Computed values

Al2BPAs2 in P3m1 | mBJ | effective mass of electrons 0.22 m_0
tetragonal CuAuCdGeTe4 in I-4, No. 82 | HSE06 hybrid DFT | effective mass of electrons 0.04 m_0
tetragonal LaBiO2Cl2 in P4mm, No. 99 | HSE06 hybrid DFT | effective mass of electrons 0.33 m_0
orthorhombic MgAg2SiSe4 in Pmn2_1, No. 31 | DFT (PBEsol) | effective mass of electrons 0.13 m_0
orthorhombic BaAl2Se2Te2 in Cccm, No. 66 | r2SCAN meta-GGA | effective mass of electrons 0.44 m_0
orthorhombic ordered Mg0.25Cd0.75Se0.5Te0.5 in Cmm2, No. 35 | r2SCAN meta-GGA | effective mass of electrons 0.13 m_0
monoclinic Bi3SbIn4O12 in Pm, No. 6 | DFT (PBEsol) | effective mass of electrons 0.61 m_0
cubic ordered Rb0.5K0.5ZnF3 in Fm-3m, No. 225 | WC | effective mass of electrons 0.43 m_0
cubic ScAlF6 in Fm-3m, No. 225 | HSE06 hybrid DFT (remark: doubtful) | effective mass of electrons 6.23 m_0
ZnIn3BiTe4 in P1 | DFT (PBEsol) | effective mass of electrons 0.05 m_0
tetragonal TiSiC2 in P-4m2, No. 115 | mTASK | effective mass of electrons 0.44 m_0
tetragonal NaCuHgSiS4 in I-4, No. 82 | HISS | effective mass of electrons 0.25 m_0
cubic ordered Mg2Si0.5Ge0.5O4 in F-43m, No. 216 | r2SCAN+D3(BJ) | effective mass of electrons 0.38 m_0
Tl2CdZnF6 in P4/mmm | DFT-LDA | effective mass of electrons 0.48 m_0
tetragonal Rb2ZrClI5 in I4mm, No. 107 | DFT (PBEsol) (remark: doubtful) | effective mass of electrons 0.97 m_0
triclinic LiCuInAlTe2S2 in P1, No. 1 | r2SCAN+SOC | effective mass of electrons 0.23 m_0
tetragonal LiAgSO4 in I-4, No. 82 | r2SCAN meta-GGA | effective mass of electrons 0.63 m_0
orthorhombic ordered Hg0.4Cd0.6S0.2Se0.8 in Imm2, No. 44 | r2SCAN meta-GGA (remark: doubtful: the gap is so narrow that the bands may be inverted) | effective mass of electrons 0.04 m_0
rhombohedral Ba4N2FBr in R-3m, No. 166 | DFT-LDA | effective mass of electrons 0.59 m_0
trigonal Ca2MgH6 in P-3m1, No. 164 | OFR2 | effective mass of electrons 0.50 m_0
tetragonal Na2MgSiSe4 in I-42m, No. 121 | r2SCAN meta-GGA (remark: doubtful) | effective mass of electrons 0.48 m_0
monoclinic Sr2As2O2Te2Se in C2/m, No. 12 | r2SCAN meta-GGA (remark: doubtful) | effective mass of electrons 0.35 m_0
rhombohedral Al7P4As3 in R3, No. 146 | r2SCAN meta-GGA | effective mass of electrons 0.32 m_0
monoclinic ordered ScOI0.75Br0.25 in Cm, No. 8 | HSE06+D3(BJ) | effective mass of electrons 1.36 m_0